HSE06 (partly with r2SCAN force constants) + T-matrix and Boltzmann transport predicts that the Feᵢ defect in cubic diamond (C) (q = -1, 1 unpaired spin, without phonon-carrier scattering) (remark: the same calculation in r2SCAN missed its lab check on dopants that give free carriers; leaves out scattering by the defect's spin or reorientation; rough, as its spin state depends on the k-points) has a threshold defect concentration (lowering the lattice thermal conductivity at 300 K by 10%) of 7.2e+17 cm⁻³ and a threshold defect concentration (lowering the lattice thermal conductivity at 300 K by 50%) of 8.1e+18 cm⁻³.